Task: estimate the GFN1-xTB (tight binding) result for SnSi5Ge6 (space group Pmm2) (-1% uniaxial strain along [100]).
Answer: ΔE vs. the undeformed cell 0.719 meV atom⁻¹ and uniaxial tensile stress (negative in compression) -0.985 GPa

Task: estimate the PBEsol result for Mg2SSe (space group P3m1) (-1% [0001] uniaxial strain).
Answer: ΔE vs. the undeformed cell 0.361 meV atom⁻¹ and uniaxial tensile stress (negative in compression) -0.457 GPa

Q: What does EAM (force field) give for Mo2W3 (space group Fmmm) (under biaxial strain of -2.4% in the (100) plane)?
A: The ΔE vs. the undeformed cell is 31.29 meV atom⁻¹ and the average in-plane stress (σxx + σyy)/2 (tensile > 0) is -13.16 GPa.

Task: estimate the optB86b-vdW result for PbSnSSe (space group Pmm2) (-2.25% biaxial strain in the (001) plane, other dimensions held).
Answer: ΔE vs. the undeformed cell 11.25 meV atom⁻¹ and average in-plane stress (σxx + σyy)/2 (tensile > 0) -3.017 GPa